DFT results

1. In3GaSb2As2 (space group P3m1): PET-MAD-S 1.6 (machine-learned potential) Hill shear modulus 23.84 GPa, Hill-averaged Young's modulus 61.60 GPa, elastic stiffness constant C11 79.43 GPa, elastic stiffness constant C12 34.38 GPa, elastic stiffness constant C13 28.32 GPa, elastic stiffness constant C33 104.8 GPa
2. rhombohedral Ir2PtAl4 (space group R-3m): PET-OMAD-S (machine-learned potential) Hill shear modulus 83.94 GPa, Hill-averaged Young's modulus 217.7 GPa, elastic stiffness constant C11 309.8 GPa, elastic stiffness constant C12 124.9 GPa, elastic stiffness constant C13 116.2 GPa, elastic stiffness constant C33 274.1 GPa
3. monoclinic Sr4O2I3Br (space group Cm): GGA-PBEsol Hill shear modulus 9.57 GPa, Hill-averaged Young's modulus 25.90 GPa, frequency of the highest optical mode at Γ in the computed cell 453.4 cm⁻¹, mixing energy relative to Sr2OI2 and Sr2OBr2 in the Ibam structure 6.964 meV per atom, Voigt-Reuss-Hill Poisson ratio ν_VRH 0.354, speed of sound (longitudinal, polycrystalline) 2.994 km s⁻¹
4. triclinic SrAg2SiS3Se (space group P1): PET-MAD-S 1.6 (machine-learned potential) Hill shear modulus 17.35 GPa, Hill-averaged Young's modulus 46.04 GPa, Voigt-Reuss-Hill Poisson ratio ν_VRH 0.327, speed of sound (longitudinal, polycrystalline) 3.815 km s⁻¹, transverse sound velocity v_t of the polycrystalline aggregate 1.936 km s⁻¹, Debye characteristic temperature from elastic data 228.1 K
5. rhombohedral Sc2SiS (space group R-3m): PET-OMAD-S (machine-learned potential) Hill shear modulus 45.09 GPa, Hill-averaged Young's modulus 114.3 GPa, elastic stiffness constant C11 125.4 GPa, elastic stiffness constant C12 43.19 GPa, elastic stiffness constant C13 66.82 GPa, elastic stiffness constant C33 144.8 GPa
6. tetragonal Rb4Li4Te3Se (space group I4mm): GGA-PBEsol Hill shear modulus 11.83 GPa, Hill-averaged Young's modulus 29.60 GPa, frequency of the highest optical mode at Γ in the computed cell 336.6 cm⁻¹, mixing energy relative to RbLiTe and RbLiSe in the P4/nmm structure 7.692 meV per atom, Voigt-Reuss-Hill Poisson ratio ν_VRH 0.251, speed of sound (longitudinal, polycrystalline) 3.046 km s⁻¹
7. orthorhombic SrAu2MgGe (space group Imm2): PET-MAD-S 1.6 (machine-learned potential) Hill shear modulus 22.58 GPa, Hill-averaged Young's modulus 60.82 GPa, Voigt-Reuss-Hill Poisson ratio ν_VRH 0.347, speed of sound (longitudinal, polycrystalline) 3.337 km s⁻¹, transverse sound velocity v_t of the polycrystalline aggregate 1.617 km s⁻¹, Debye characteristic temperature from elastic data 192.4 K
8. cubic CrMn2Ru (space group Fm-3m): MACE-MPA-0 (machine-learned potential) Hill shear modulus 64.58 GPa, Hill-averaged Young's modulus 170.2 GPa, elastic stiffness constant C11 207.4 GPa, elastic stiffness constant C12 129.7 GPa, elastic stiffness constant C44 90.79 GPa, Voigt-Reuss-Hill Poisson ratio ν_VRH 0.318
9. orthorhombic La2Cu4ZnHg3 (space group C222): PET-OMat-S (machine-learned potential) Hill shear modulus 16.38 GPa, Hill-averaged Young's modulus 45.66 GPa, frequency of the highest optical mode at Γ in the computed cell 212.9 cm⁻¹, mixing energy relative to LaCu2Zn2 and LaCu2Hg2 in the I4/mmm structure 1.278 meV per atom, Voigt-Reuss-Hill Poisson ratio ν_VRH 0.393, speed of sound (longitudinal, polycrystalline) 3.121 km s⁻¹
10. hexagonal Ta3N2S (space group P63/mmc): MACE-MPA-0 (machine-learned potential) Hill shear modulus 84.30 GPa, Hill-averaged Young's modulus 232.3 GPa, elastic stiffness constant C11 372.7 GPa, elastic stiffness constant C12 258.4 GPa, elastic stiffness constant C13 285.1 GPa, elastic stiffness constant C33 482.1 GPa
11. tetragonal In4AlPAs4 (space group I-4m2): PET-OMAD-S (machine-learned potential) Hill shear modulus 27.70 GPa, Hill-averaged Young's modulus 71.69 GPa, elastic stiffness constant C11 101.3 GPa, elastic stiffness constant C12 27.14 GPa, elastic stiffness constant C13 46.16 GPa, elastic stiffness constant C33 81.16 GPa
12. In2AlGaSbAs3 (space group Cm): GGA-PBEsol Hill shear modulus 29.72 GPa, Hill-averaged Young's modulus 76.05 GPa, Voigt-Reuss-Hill Poisson ratio ν_VRH 0.280, Vickers hardness (empirical model) 4.487 GPa, speed of sound (longitudinal, polycrystalline) 4.316 km s⁻¹, transverse sound velocity v_t of the polycrystalline aggregate 2.388 km s⁻¹
13. monoclinic Zn5S3Te2 (space group C2): Stillinger-Weber (force field) Hill shear modulus 34.70 GPa, Hill-averaged Young's modulus 92.04 GPa, frequency of the highest optical mode at Γ in the computed cell 438.9 cm⁻¹, Voigt-Reuss-Hill Poisson ratio ν_VRH 0.326, speed of sound (longitudinal, polycrystalline) 5.282 km s⁻¹, transverse sound velocity v_t of the polycrystalline aggregate 2.682 km s⁻¹
14. triclinic ZnPSe2S (space group P-1): rVV10 Hill shear modulus 14.59 GPa, Hill-averaged Young's modulus 38.00 GPa, frequency of the highest optical mode at Γ in the computed cell 514.3 cm⁻¹, mixing energy relative to ZnPS3 and ZnPSe3 in the R-3 structure 2.836 meV per atom, Voigt-Reuss-Hill Poisson ratio ν_VRH 0.303
15. Hg5S2Se3 (space group R3m): GGA-PBEsol Hill shear modulus 14.74 GPa, Hill-averaged Young's modulus 40.56 GPa, elastic stiffness constant C11 79.41 GPa, elastic stiffness constant C12 43.87 GPa, elastic stiffness constant C13 39.31 GPa, elastic stiffness constant C33 86.26 GPa
16. monoclinic Sr2ZnPBi (space group P21/m): PET-OMAD-S+D3(BJ) (machine-learned potential) Hill shear modulus 19.74 GPa, Hill-averaged Young's modulus 49.66 GPa, Voigt-Reuss-Hill Poisson ratio ν_VRH 0.258, speed of sound (longitudinal, polycrystalline) 3.276 km s⁻¹, transverse sound velocity v_t of the polycrystalline aggregate 1.871 km s⁻¹, Debye characteristic temperature from elastic data 203.1 K
17. AgCu5 (space group Pmmm): EAM (force field) Hill shear modulus 32.82 GPa, Hill-averaged Young's modulus 90.14 GPa, Voigt-Reuss-Hill Poisson ratio ν_VRH 0.373, speed of sound (longitudinal, polycrystalline) 4.252 km s⁻¹, transverse sound velocity v_t of the polycrystalline aggregate 1.911 km s⁻¹, Debye characteristic temperature from elastic data 272.2 K
18. monoclinic Cs3RbAuI2Cl (space group Pm): GGA-PBEsol Hill shear modulus 5.14 GPa, Hill-averaged Young's modulus 13.34 GPa, frequency of the highest optical mode at Γ in the computed cell 103.8 cm⁻¹, mixing energy relative to Rb4AuI2Cl and Cs4AuI2Cl in the P2/m structure 2.963 meV per atom, Voigt-Reuss-Hill Poisson ratio ν_VRH 0.298, speed of sound (longitudinal, polycrystalline) 2.051 km s⁻¹
19. tetragonal AgGaI4 (space group I-4): MACE-MPA-0 (machine-learned potential) Hill shear modulus 3.44 GPa, Hill-averaged Young's modulus 8.53 GPa, elastic stiffness constant C11 7.82 GPa, elastic stiffness constant C12 2.53 GPa, elastic stiffness constant C13 5.14 GPa, elastic stiffness constant C33 11.40 GPa
20. monoclinic Sn3Ge3S2Se2Te2 (space group Cm): MACE-MPA-0 (machine-learned potential) Hill shear modulus 10.22 GPa, Hill-averaged Young's modulus 27.17 GPa, frequency of the highest optical mode at Γ in the computed cell 221.4 cm⁻¹, Voigt-Reuss-Hill Poisson ratio ν_VRH 0.330, speed of sound (longitudinal, polycrystalline) 2.735 km s⁻¹, transverse sound velocity v_t of the polycrystalline aggregate 1.379 km s⁻¹
21. tetragonal SrIn2S4 (space group I422): PET-MAD-S 1.6+D3(BJ) (machine-learned potential) Hill shear modulus 20.75 GPa, Hill-averaged Young's modulus 52.49 GPa, elastic stiffness constant C11 58.79 GPa, elastic stiffness constant C12 21.09 GPa, elastic stiffness constant C13 18.44 GPa, elastic stiffness constant C33 112.5 GPa
22. tetragonal Cs2TeI4 (space group I4/mmm): PET-MAD-S 1.6 (machine-learned potential) Hill shear modulus 4.57 GPa, Hill-averaged Young's modulus 11.28 GPa, elastic stiffness constant C11 13.57 GPa, elastic stiffness constant C12 4.83 GPa, elastic stiffness constant C13 4.33 GPa, elastic stiffness constant C33 10.31 GPa
23. trigonal K2ThBr6 (space group P-31m): HSE06+D3(BJ) Hill shear modulus 3.98 GPa, Hill-averaged Young's modulus 10.63 GPa, elastic stiffness constant C11 21.41 GPa, elastic stiffness constant C12 9.60 GPa, elastic stiffness constant C13 5.27 GPa, elastic stiffness constant C33 16.41 GPa
24. trigonal NbTi2SiC4 (space group P3m1): MACE-MPA-0 (machine-learned potential) Hill shear modulus 53.60 GPa, Hill-averaged Young's modulus 144.2 GPa, elastic stiffness constant C11 229.9 GPa, elastic stiffness constant C12 116.1 GPa, elastic stiffness constant C13 111.8 GPa, elastic stiffness constant C33 260.7 GPa
25. hexagonal TaSiC2 (space group P63mc): SevenNet-l3i5 (machine-learned potential) Hill shear modulus 67.07 GPa, Hill-averaged Young's modulus 179.3 GPa, elastic stiffness constant C11 305.2 GPa, elastic stiffness constant C12 123.8 GPa, elastic stiffness constant C13 123.3 GPa, elastic stiffness constant C33 294.4 GPa
26. tetragonal ScZrAl (space group I4mm): PET-OMat-S (machine-learned potential) Hill shear modulus 39.98 GPa, Hill-averaged Young's modulus 102.5 GPa, elastic stiffness constant C11 112.5 GPa, elastic stiffness constant C12 44.58 GPa, elastic stiffness constant C13 71.49 GPa, elastic stiffness constant C33 109.2 GPa
27. monoclinic Ca4YScTe6 (space group C2/m): MACE-MPA-0 (machine-learned potential) Hill shear modulus 25.82 GPa, Hill-averaged Young's modulus 63.85 GPa, Voigt-Reuss-Hill Poisson ratio ν_VRH 0.237, speed of sound (longitudinal, polycrystalline) 3.945 km s⁻¹, transverse sound velocity v_t of the polycrystalline aggregate 2.317 km s⁻¹, Debye characteristic temperature from elastic data 244.8 K
28. orthorhombic Ti2Ru5Ir (space group Amm2): PET-MAD-S 1.6 (machine-learned potential) Hill shear modulus 66.49 GPa, Hill-averaged Young's modulus 180.8 GPa, Voigt-Reuss-Hill Poisson ratio ν_VRH 0.360, speed of sound (longitudinal, polycrystalline) 5.109 km s⁻¹, transverse sound velocity v_t of the polycrystalline aggregate 2.391 km s⁻¹, Debye characteristic temperature from elastic data 331.3 K
29. anatase TiO2 (space group I41/amd): r2SCAN meta-GGA Hill shear modulus 63.08 GPa, Hill-averaged Young's modulus 171.0 GPa, elastic stiffness constant C11 371.3 GPa, elastic stiffness constant C12 150.4 GPa, elastic stiffness constant C13 150.7 GPa; vs lab value: TiO2 (phase not stated): shear modulus 112 GPa (298 K, isotropic average from single-crystal elastic constants), Young's modulus 283 GPa (298 K, isotropic average from single-crystal elastic constants)
30. cubic Y2CuGa (space group Fm-3m): PET-OMat-S (machine-learned potential) Hill shear modulus 31.82 GPa, Hill-averaged Young's modulus 82.07 GPa, elastic stiffness constant C11 96.59 GPa, elastic stiffness constant C12 49.33 GPa, elastic stiffness constant C44 38.83 GPa, Voigt-Reuss-Hill Poisson ratio ν_VRH 0.290
31. YZnAs (space group P-6m2): PET-OMat-S (machine-learned potential) Hill shear modulus 30.31 GPa, Hill-averaged Young's modulus 79.78 GPa, elastic stiffness constant C11 108.7 GPa, elastic stiffness constant C12 80.16 GPa, elastic stiffness constant C13 36.94 GPa, elastic stiffness constant C33 127.0 GPa
32. rhombohedral InGa4As2P3 (space group R3m): MACE-MPA-0 (machine-learned potential) Hill shear modulus 36.61 GPa, Hill-averaged Young's modulus 93.57 GPa, elastic stiffness constant C11 125.2 GPa, elastic stiffness constant C12 45.67 GPa, elastic stiffness constant C13 39.16 GPa, elastic stiffness constant C33 133.9 GPa